Computed values

amorphous InGaZnO₄ (a-InGaZnO₄), In atom (neighbours O at 2.11, 2.14, 2.16, 2.20 and 2.27 Å; nearest metal In at 3.22 Å; 4.95 Å from the defect) at an O vacancy (charge +1; the missing O was bonded to 1 In, 1 Ga and 2 Zn; nearest metals Ga at 1.9 Å, Zn at 2.2 Å, Zn at 2.3 Å, In at 2.4 Å and Zn at 3.3 Å) by HSE06 on r2SCAN geometries (remark: a learned potential made the glass; it may ionize in a larger cell; this form is never the stable one in HSE06) -> local s spin magnetization inside the PAW sphere 0.006 electrons, spin-up minus spin-down p occupancy of the atom's PAW sphere 0.002 electrons, l = 2 spin population in the atom's PAW augmentation sphere 0.000 electrons
SiO₂/Si₀.₇₅Ge₀.₂₅(001) stack with the Si₀.₇₅Ge₀.₂₅ coherently strained to silicon, Si atom (bonded to 3 O at 1.63 to 1.65 Å and 1 Si at 2.41 Å; 1.5 Å from the defect's centre; 1.3 Å into the amorphous SiO2 from the interface) at an O vacancy (charge 0; 2.7 Å into the amorphous SiO2 from the interface) in a stack by r2SCAN ΔSCF on HSE06 geometries (remark: atoms' shifts narrowly missed their lab check; one small model of the interface; the alloy is an ordered stand-in; the frozen core made Si's shifts 12% too large in test molecules; includes this model's interface dipole) -> ΔEB(Si 2p) with respect to the mean EB inside the Si₀.₇₅Ge₀.₂₅ without the defect 3.18 eV